Simulation summary

At the ωB97M-V/C-PCM//B3LYP-D4 level, the aqueous cleavage of the Si-O bond of Si(OH)-O at a corner of the cage Si4O6, whose other corners bear H (a cluster model of SiO2) by HF (3 further explicit waters, etchant at 1 mol/L, associative path) (remark: this method missed its lab check) shows a Gibbs energy barrier at 25 °C (largest rise from the reactants or any minimum reached first) of 49.6 kJ/mol and a log10 of the Eyring rate per bond in s⁻¹ (25 °C, 1 mol/L of etchant) of 4.1. According to DFT-PBEsol, polar orthorhombic ZrO2 with Ge substituting for 6.25% of the cations ((111) film at -2% biaxial strain, one quasi-random Zr30Ge2O64 cell, single domain, axis 1 the long one and 3 along the polarization as counted from fluorite) (remark: not checked against measurements) has a piezoelectric constant e33 of -2.85 C/m², a piezoelectric constant e31 of -2.22 C/m², a piezoelectric constant e32 of -3.00 C/m², a piezoelectric constant e15 of -0.32 C/m² and a piezoelectric constant e24 of 1.10 C/m². At the HSE06+D3(BJ)//r2SCAN+rVV10 level, W 2-atom cluster on α-cristobalite SiO2(101) with 4.9 Cl per square nanometre (unreacted with the surface) (remark: the same calculation in r2SCAN+rVV10 missed its lab check; rests on an intact structure that is metastable against reacting with the surface) shows an energy of the heaped or upright form less the flat-lying form of 0.14 eV. At the DFT-r2SCAN level, a Zn atom (bonded to 5 O; 3.61 Å from the defect) at an O vacancy holding two H (charge +2; as one H on metal and a hydroxyl; the missing O was bonded to 2 In and 2 Zn; nearest metals Zn at 1.9 Å, In at 2.0 Å, In at 2.3 Å, Zn at 3.0 Å and Zn at 3.5 Å) in amorphous In-Zn mixed oxide with a molar In-to-Zn ratio of 1:2 (remark: not checked against measurements; a learned potential made the glass; without the cell's charged background, about 0.2 eV higher per unit of positive charge; with the core hole its sign may differ) shows an initial-state Zn 1s binding-energy shift (relative to its element's mean in the defect-free film) of 0.03 eV and an initial-state Zn 1s binding-energy shift (relative to the same atom without the defect) of 0.06 eV. According to transition-state theory on ωB97M-V//PBE0-D3(BJ), the gas-phase reaction W(NEtMe)6 + NH3 → W(NH2)(NEtMe)5 + HNEtMe (remark: not checked against measurements; the barrier from the reactants' complex may be much higher) has a log10 of the rate per molecule in s⁻¹ under 100 Pa of the co-reactant (200 °C) of -27.6, a log10 of the rate per molecule in s⁻¹ under 100 Pa of the co-reactant (300 °C) of -22.6 and a log10 of the rate per molecule in s⁻¹ under 100 Pa of the co-reactant (400 °C) of -19.0. At the rev-vdW-DF2 level, an ordered monolayer of the phosphonic acid C12H27O3P (R-PO(OH)2 → RPO3* + H2, R = dodecyl) on clean Ru(0001) single-crystal surface (4.54 molecules per nm², 2 per cell) (remark: this kind of calculation missed its lab check) shows a monolayer thickness (from the uncoated surface's top atom to the molecules', not counting H) of 15.4 Å. According to r2SCAN+rVV10, the reaction I* + H* → HI(g) (recombinative desorption) at two bonded surface atoms (Si-I and Si-H) on otherwise H-saturated Si(110) (1.25 nm² cell) (remark: this method missed its lab check on barriers; other bonds change too) has a reverse barrier (from the adsorbed products) of 0.36 eV and an overall barrier (largest rise from any state to a later one, desorption included) of 3.16 eV. At the r2SCAN-D4/SMD//B3LYP-D4 level, the aqueous-phase F⁻ attack that cleaves the Si–N bond of the SiN_x model cluster SiH(OH)2-NHSiH3 (3 further explicit waters, etchant at 1 mol/L, associative path) (remark: this method missed its lab check; the change with temperature is unreliable; ωB97M-V's Si-N barriers are far below those from measured etch rates) shows a log10 of the Eyring rate per bond in s⁻¹ (80 °C, 1 mol/L of etchant) of 4.1. At the DFT (LDA) level, antipolar orthorhombic Hf0.5Zr0.5O2 (space group Pbca) in which yttrium and gallium substitute for 6.25% and 6.25% of the cations, respectively, and 3.12% of the oxygen sites are left empty to compensate (stress-free, one quasi-random Hf14Zr14Y2Ga2O62 cell) (remark: not checked against measurements) shows an energy relative to the polar Pca21 phase of 3.4 meV per formula unit. According to a collision-limit estimate on r2SCAN-D4//PBE0-D3(BJ), the gas-phase reaction HfCl3(OiPr) → HfCl3 + OiPr (remark: not checked against measurements) has a log10 of an upper bound on the high-pressure rate constant in s⁻¹ (200 °C) of -37.1, a log10 of an upper bound on the high-pressure rate constant in s⁻¹ (300 °C) of -27.3 and a log10 of an upper bound on the high-pressure rate constant in s⁻¹ (400 °C) of -20.5. According to transition-state theory on HSE06-D3(BJ)//r2SCAN+rVV10, MoCl5 adsorbed on a full inhibitor layer of benzotriazole (bound by benzotriazole + NH2* → C6H4N3* + NH3; 3.4 per nm²), less one molecule per cell, on a-Si3N4 with 4.3 NH2/nm² and 4.3 NH/nm² (1.16 nm² cell, gas at 10 Pa) (remark: not checked against measurements; one patch of a glass that a learned potential made; the slab has a lower form; with estimated vibrations) has a log10 of the equilibrium fractional coverage by the intact molecule, ignoring reactions (400 °C) of -4.6. According to ωB97X-D3(BJ), the C6H5NH2 + SiH(OSiH3)3 → H2 + Si(OSiH3)3(NHC6H5) transition state (gas phase) (singlet path; second reactant: a molecular model of a hydride; surface modeled: silica) has a H-N distance (breaking bond) of 1.12 Å, a H-N Mayer bond order (breaking bond) of 0.61, a Si-H distance (breaking bond) of 2.20 Å, a Si-H Mayer bond order (breaking bond) of 0.25, a H-H distance (forming bond) of 1.31 Å and a H-H Mayer bond order (forming bond) of 0.38. At the DD-PBE0 level, self-trapped holes (a peroxide at charge +2) in amorphous Ga-Zn oxide (Ga:Zn = 2:1) (on atoms within a few Å of an O site at the top of the valence band, originally bonded to Ga at 1.82 Å, Zn at 1.90 Å, Zn at 1.93 Å) (remark: a learned potential made the glass; not checked against measurements, and a related check on crystals missed; one site in one model) shows a transition level below conduction band (+2/0) of 3.13 eV and a transition level above valence band (+2/0) of 1.53 eV. At the ωB97M-V//ωB97X-D3(BJ) level, the gas-phase dissociation ZnMe(hfac)⁺ → Zn(hfac)⁺ + CH3 (hfac: hexafluoroacetylacetonato) (remark: not checked against measurements) shows a dissociation energy at 0 K of 1.51 eV. According to PBEsol on HSE06 geometries, the H(i) defect in rutile TiO2 (charge 0, spin 1/2, about C1 symmetry, nucleus: Ti with 6 O at 1.88 to 2.02 Å, 2.83 Å from the atom with the most spin) (remark: hardly checked against measurements for such a metal; the orbital term is left out, and may be large) has an axial ⁴⁷Ti hyperfine coupling b (A∥ = a + 2b) of -2.25 MHz. At the DFT-r2SCAN level, Ti at the Ir(111)/Ti-terminated TiN(111) coincidence interface (one solute atom per 1.02 nm², matched at 16:13 surface cells, rotated by 13.9°, TiN strained by 0.8% and 0.8%) (remark: not checked against measurements; an idealized interface, with no sites tried inside the TiN; the conductor would break within itself first) shows a free-surface segregation energy from a substitutional site in bulk Ir (negative if bound) (solute on the TiN fracture surface) of 3.46 eV. According to r2SCAN-D4/SMD//B3LYP-D4 with no outer waters and a literature proton hydration energy, the aqueous-phase conversion of [Co(C3H3O4)(H2O)5]⁺ to [Co(C3H2O4)(H2O)4] with release of H2O and H⁺ (ligand, in any protonation state: malonate) (remark: the same calculation in ωB97M-V/SMD missed its lab check; the method's mean absolute error on like measurements is 4.0 log units) has a pKa at 25 °C of 3.2. According to B2GP-PLYP-D3(BJ)//ωB97X-D3(BJ), bond breaking in a free FeBr molecule to give neutral Fe and Br atoms (remark: not checked against measurements; includes a large, rough spin-orbit shift; a ground state's spin is unsure) has a bond dissociation energy at 0 K of 2.81 eV. According to transition-state theory with Eckart tunneling on PBE0-D3(BJ)//ωB97X-D3(BJ), SiH2I2 + CH3OH → SiHI2OCH3 + H2 (gas-phase protonolysis) (remark: the same calculation in ωB97M-V missed its lab check on rates) has a log10 of the rate constant in cm³ molecule⁻¹ s⁻¹ (100 °C, high-pressure limit) of -28.9, a log10 of the rate constant in cm³ molecule⁻¹ s⁻¹ (200 °C, high-pressure limit) of -25.9, a log10 of the rate constant in cm³ molecule⁻¹ s⁻¹ (300 °C, high-pressure limit) of -23.9 and a log10 of the rate constant in cm³ molecule⁻¹ s⁻¹ (400 °C, high-pressure limit) of -22.5. At the ωB97M-V//r2SCAN+rVV10 level, PH3 adsorbed on GaN(0001) with OH on 3/4 of the top Ga atoms and H2O on the remaining 1/4 (coverage 0.95 per nm², intact) (remark: not checked against measurements; the slab has an unscreened polarization field; the surface is metastable, as it has a lower form) shows an adsorption energy (negative if bound) of -0.27 eV. According to ωB97M-V//ωB97X-D3(BJ), gaseous Sc(NH2) (name: amidoscandium) has a Sc 3d share of the extra electron's orbital in the relaxed anion of 66 %, a Sc 4s share of the extra electron's orbital in the relaxed anion of 11 %, a share of the extra electron's orbital in the relaxed anion that lies outside the free atoms' occupied shells of 23 % and a root-mean-square radius of the extra electron's orbital in the relaxed anion of 1.6 Å. At the LAK level, CsCl-type CaTl (Pm-3m) (r2SCAN structure) shows a product ρλ of resistivity and mean free path (constant mean free path) of 11.7 ×10⁻¹⁶ Ω m². At the DFT-r2SCAN level, Mg-doped tetragonal (P42/nmc) HfO2 with Mg on 3.12% of cation sites and compensating vacancies on 1.56% of O sites (clamped to the polar phase's (111) plane at +1% biaxial strain, in its own lowest orientation, one quasi-random Hf31MgO63 cell) (remark: the same calculation in r2SCAN+rVV10 missed its lab check; the tetragonal cell is distorted, and is tetragonal only on average) shows an energy relative to the polar Pca21 film of 48.0 meV per formula unit. At the DFT-r2SCAN level, MgO (#225) (in shear on (111) along [11-2], other stresses relaxed) shows a strain normal to the plane (at 1.4% shear strain) of 0.0 %, a strain normal to the plane (at 3.5% shear strain) of 0.1 %, a strain normal to the plane (at 7% shear strain) of 0.4 %, a strain normal to the plane (at 10.5% shear strain) of 1.0 %, a strain normal to the plane (at 14% shear strain) of 1.7 % and a strain normal to the plane (at 17.5% shear strain) of 2.5 %.